Computed values

| compound | case | theory | remark | result |
|---|---|---|---|---|
| ethylcyclopentadienyl on the Rh(211) surface | 1.78 nm² cell | optB88-vdW//rev-vdW-DF2 | not checked against measurements; a forced packing, past saturation | adsorbate formation energy averaged over the layer, 3.9 nm⁻², with chemical potentials set by CH4(g) and H2(g) 5.84 eV |
| layer of Br adatoms on the Si-terminated HfSi(210) surface (b < c < a setting) | 1.07 nm² cell | r2SCAN+rVV10//rev-vdW-DF2 | not checked against measurements; at best metastable in rev-vdW-DF2; may be far too high, as forms that rebuild the surface were set aside | E_f per adsorbate at 11.2 nm⁻² (average, referenced to Br2(g)) -1.31 eV |
| layer of C adatoms on the Si-terminated TiSi(210) surface (b < c < a setting) | 0.97 nm² cell | RPBE//rev-vdW-DF2 | not checked against measurements | adsorbate formation energy averaged over the layer, 1.0 nm⁻², with chemical potentials set by CH4(g) and H2(g) 2.46 eV |
| adlayer of atomic Ru on Ru(10-11) | 0.93 nm² cell | r2SCAN+rVV10//rev-vdW-DF2 | not checked against measurements; lies above a mixture of thinner and denser layers in rev-vdW-DF2 | mean energy of formation per adsorbate from Ru(s) at 4.3 per nm² 0.63 eV; mean energy of formation per adsorbate from Ru(s) at 7.6 per nm² 0.52 eV; mean energy of formation per adsorbate from Ru(s) at 9.7 per nm² 0.32 eV; mean energy of formation per adsorbate from Ru(s) at 11.9 per nm² 0.20 eV |
| SiF adsorbed on Co/Si-terminated CoSi2(110) | 1.21 nm² cell | rev-vdW-DF2 | not checked against measurements; at best metastable in rev-vdW-DF2 | average formation energy per adsorbate at a coverage of 12.4 nm⁻², relative to gas-phase HF, SiH4 and H2 -1.48 eV |
| layer of H adatoms on ScSi(010) with Sc/Si termination (c < a < b setting) | 1.16 nm² cell | rev-vdW-DF2 | not checked against measurements | E_f per adsorbate at 13.8 nm⁻² (average, referenced to H2(g)) -0.11 eV; E_f per adsorbate at 16.3 nm⁻² (average, referenced to H2(g)) -0.03 eV; E_f per adsorbate at 20.6 nm⁻² (average, referenced to H2(g)) 0.07 eV |
| an adlayer of atomic F on Si-terminated TaSi2(10-12) | 1.53 nm² cell | rev-vdW-DF2 | not checked against measurements; the surface itself rearranges | E_f per adsorbate at 9.8 nm⁻² (average, referenced to F2(g)) -3.92 eV; E_f per adsorbate at 11.8 nm⁻² (average, referenced to F2(g)) -3.87 eV |
| layer of H adatoms on the Al-terminated (100) surface of RuAl | 1.07 nm² cell | rev-vdW-DF2 | not checked against measurements | E_f per adsorbate at 0.9 nm⁻² (average, referenced to H2(g)) -0.19 eV; E_f per adsorbate at 13.0 nm⁻² (average, referenced to H2(g)) -0.22 eV; E_f per adsorbate at 16.7 nm⁻² (average, referenced to H2(g)) -0.22 eV; E_f per adsorbate at 20.5 nm⁻² (average, referenced to H2(g)) -0.22 eV; E_f per adsorbate at 22.3 nm⁻² (average, referenced to H2(g)) -0.21 eV; E_f per adsorbate at 23.3 nm⁻² (average, referenced to H2(g)) -0.19 eV |
| atomic P overlayer on the Al-Ni co-terminated (110) face of NiAl | 0.94 nm² cell | RPBE//rev-vdW-DF2 | not checked against measurements | adsorbate formation energy averaged over the layer, 1.1 nm⁻², with chemical potentials set by PH3(g) and H2(g) -0.68 eV; adsorbate formation energy averaged over the layer, 4.3 nm⁻², with chemical potentials set by PH3(g) and H2(g) -0.67 eV; adsorbate formation energy averaged over the layer, 6.4 nm⁻², with chemical potentials set by PH3(g) and H2(g) -0.51 eV; adsorbate formation energy averaged over the layer, 8.5 nm⁻², with chemical potentials set by PH3(g) and H2(g) -0.42 eV; adsorbate formation energy averaged over the layer, 10.7 nm⁻², with chemical potentials set by PH3(g) and H2(g) -0.31 eV; adsorbate formation energy averaged over the layer, 12.8 nm⁻², with chemical potentials set by PH3(g) and H2(g) -0.22 eV |
| adlayer of dmap on Al-terminated θ-CuAl2(001) | 1.83 nm² cell, dmap: 1-dimethylamino-2-propoxide | r2SCAN+rVV10//rev-vdW-DF2 | not checked against measurements; lies above a mixture of thinner and denser layers in rev-vdW-DF2 | adlayer energy of formation normalised per adsorbate, 3.3 adsorbates per nm², reference gases CH4, H2O, NH3 and H2 3.32 eV |
| an adlayer of CH3C on Si/Ti-terminated C54-TiSi2(131) (axes a < b < c) | 1.11 nm² cell | optB88-vdW//rev-vdW-DF2 | not checked against measurements; a forced packing, past saturation | adsorbate formation energy averaged over the layer, 10.9 nm⁻², with chemical potentials set by CH4(g) and H2(g) 2.28 eV |
| CH3O-covered Ir(211) | 1.09 nm² cell | rev-vdW-DF2 | the surface itself rearranges; a forced packing, past saturation | average formation energy per adsorbate at a coverage of 13.7 nm⁻², relative to gas-phase CH4, H2O and H2 1.93 eV |
| an adlayer of OH on Si/Ti-terminated Ti5Si3(0001) | 1.44 nm² cell | RPBE//rev-vdW-DF2 | not checked against measurements; its magnetic state may differ from rev-vdW-DF2's | adsorbate formation energy averaged over the layer, 2.1 nm⁻², with chemical potentials set by H2O(g) and H2(g) -1.71 eV; adsorbate formation energy averaged over the layer, 4.2 nm⁻², with chemical potentials set by H2O(g) and H2(g) -1.29 eV; adsorbate formation energy averaged over the layer, 6.3 nm⁻², with chemical potentials set by H2O(g) and H2(g) -1.05 eV |
| adlayer of Cp on Ru/Si-terminated CsCl-type RuSi(110) | 1.7 nm² cell | RPBE//rev-vdW-DF2 | not checked against measurements | adsorbate formation energy averaged over the layer, 0.6 nm⁻², with chemical potentials set by CH4(g) and H2(g) 6.88 eV; adsorbate formation energy averaged over the layer, 1.2 nm⁻², with chemical potentials set by CH4(g) and H2(g) 6.89 eV; adsorbate formation energy averaged over the layer, 1.8 nm⁻², with chemical potentials set by CH4(g) and H2(g) 6.99 eV; adsorbate formation energy averaged over the layer, 2.4 nm⁻², with chemical potentials set by CH4(g) and H2(g) 7.13 eV; adsorbate formation energy averaged over the layer, 2.9 nm⁻², with chemical potentials set by CH4(g) and H2(g) 7.24 eV; adsorbate formation energy averaged over the layer, 3.5 nm⁻², with chemical potentials set by CH4(g) and H2(g) 7.37 eV |
| SiH3(ads) layer on NiSi(010) (Ni/Si-term., b < a < c) | 1.16 nm² cell | RPBE//rev-vdW-DF2 | not checked against measurements; at best metastable in rev-vdW-DF2 | adsorbate formation energy averaged over the layer, 0.9 nm⁻², with chemical potentials set by SiH4(g) and H2(g) -0.40 eV; adsorbate formation energy averaged over the layer, 2.6 nm⁻², with chemical potentials set by SiH4(g) and H2(g) -0.40 eV; adsorbate formation energy averaged over the layer, 6.1 nm⁻², with chemical potentials set by SiH4(g) and H2(g) -0.23 eV; adsorbate formation energy averaged over the layer, 7.8 nm⁻², with chemical potentials set by SiH4(g) and H2(g) 0.09 eV |
| CH3C-covered Mo(110) | 1.12 nm² cell | r2SCAN+rVV10//rev-vdW-DF2 | - | adsorbate formation energy averaged over the layer, 8.9 nm⁻², with chemical potentials set by CH4(g) and H2(g) 1.24 eV; adsorbate formation energy averaged over the layer, 9.8 nm⁻², with chemical potentials set by CH4(g) and H2(g) 1.42 eV; adsorbate formation energy averaged over the layer, 10.7 nm⁻², with chemical potentials set by CH4(g) and H2(g) 1.58 eV |